Calculated properties

Task: estimate the DFT-r2SCAN result for 119Sn Mössbauer spectroscopy of Ca2Au3ZnSn4 (space group P-4m2).
Answer: average isomer shift relative to CaSnO3 or SnO2 1.94 mm/s

Task: estimate the DFT-r2SCAN result for 119Sn Mössbauer spectroscopy of Sr3Pt2Sn4 (space group C2/m).
Answer: average isomer shift relative to CaSnO3 or SnO2 2.06 mm/s

Task: estimate the DFT-r2SCAN result for 119Sn Mössbauer spectroscopy of LaZn2Sn2 (space group Cmcm).
Answer: average isomer shift relative to CaSnO3 or SnO2 2.22 mm/s

Q: What does DFT-r2SCAN give for 119Sn Mössbauer spectroscopy of epsilon-AuSn2?
A: The average isomer shift relative to CaSnO3 or SnO2 is 2.35 mm/s.